Calculated properties

Formula & Space group & System & Theory & Remark & Result \\
\hline
Ti₂SiC & P4/mmm & +1% [100] uniaxial strain, lateral dimensions fixed & TPSS & - & density of states within about 0.2 eV of the Fermi level 0.197 states/eV per atom; mean Fermi velocity 3.474 10⁵ m/s \\
CaCo2SiSb & I4mm & - & r2SCAN+rVV10 & - & density of states within about 0.2 eV of the Fermi level 0.525 states/eV per atom \\
LaNi₂Ge₂ & I4/mmm & - & HSE06 hybrid DFT & - & density of states within about 0.2 eV of the Fermi level 0.520 states/eV per atom \\
PdAuO₂ & C2/m & - & SG4 & - & density of states within about 0.2 eV of the Fermi level 0.285 states/eV per atom \\
WRu₂Cu & Pmmm & - & r2SCAN+D3(BJ)-ATM & - & density of states within about 0.2 eV of the Fermi level 0.463 states/eV per atom; mean Fermi velocity 4.013 10⁵ m/s \\
AgCu5 & P4/mmm & at 5 GPa & BEEF-vdW & - & density of states within about 0.2 eV of the Fermi level 0.301 states/eV per atom \\
Zr4RhIn & P4/mmm & - & HSE06 hybrid DFT & - & density of states within about 0.2 eV of the Fermi level 0.512 states/eV per atom \\
MoGeSi & Fdd2 & - & PBEsol+SOC & - & density of states within about 0.2 eV of the Fermi level 0.272 states/eV per atom \\
VNb₂Pt & P4₂/mmc & - & vdW-DF & - & density of states within about 0.2 eV of the Fermi level 1.288 states/eV per atom; spin polarisation near the Fermi level 19.27 %; largest spin moment on one atom 0.481 μB \\
cupric oxide & P4₂/mmc & [001] axis strained uniaxially by -1.2% & HSE06 hybrid DFT & - & density of states within about 0.2 eV of the Fermi level 0.371 states/eV per atom; mean Fermi velocity 4.051 10⁵ m/s \\
Ta₃VC₂ & Pm & lattice parameters set to Ta₃NbC₂ values & SCAN & - & density of states within about 0.2 eV of the Fermi level 0.319 states/eV per atom \\
TiRuAl₆ & P4/mmm & - & DFT (PBEsol) & - & density of states within about 0.2 eV of the Fermi level 0.415 states/eV per atom; shear modulus (Hill average) 75.29 GPa; Young's modulus (Hill average) 189.3 GPa; elastic constant C11 216.0 GPa; elastic constant C12 77.21 GPa; elastic constant C13 97.39 GPa \\
Ca3ZnAl3In2 & P-62m & - & TM & - & density of states within about 0.2 eV of the Fermi level 0.404 states/eV per atom \\
AuCuZn₄ & C2/m & - & vdW-DF3-opt1 & - & density of states within about 0.2 eV of the Fermi level 0.235 states/eV per atom \\
SrSnP & P4/nmm & - & vdW-DF-cx & - & density of states within about 0.2 eV of the Fermi level 0.262 states/eV per atom \\
TiW₃ & Immm & lattice parameters set to TiCr₃ values & DFT (PBEsol) & - & density of states within about 0.2 eV of the Fermi level 0.476 states/eV per atom; mean Fermi velocity 7.385 10⁵ m/s \\
Sr3AlIn2 & P4/mmm & - & DFT (PBEsol) & doubtful & density of states within about 0.2 eV of the Fermi level 0.584 states/eV per atom \\
TiZn₂Ge & P4/mmm & lattice parameters set to HfZn₂Ge values & DFT-LDA & - & density of states within about 0.2 eV of the Fermi level 0.378 states/eV per atom; mean Fermi velocity 5.647 10⁵ m/s \\
Cu₂Al₃ & I4/mmm & - & rMGGAC & - & density of states within about 0.2 eV of the Fermi level 0.320 states/eV per atom \\
SnHgSeTe & Pmc2₁ & - & rVV10 & - & density of states within about 0.2 eV of the Fermi level 0.319 states/eV per atom \\
VMoGe₄ & C2/m & - & HISS & - & density of states within about 0.2 eV of the Fermi level 0.284 states/eV per atom \\
PtAg₂Cu & Cmmm & - & HISS & - & density of states within about 0.2 eV of the Fermi level 0.238 states/eV per atom; mean Fermi velocity 10.71 10⁵ m/s \\
Ca₂Ni & I4/mcm & lattice parameters set to Ca₂Rh values & BEEF-vdW & - & density of states within about 0.2 eV of the Fermi level 0.689 states/eV per atom \\
ScInZr₂C₄ & Cmmm & - & r2SCAN+SOC & - & density of states within about 0.2 eV of the Fermi level 0.528 states/eV per atom \\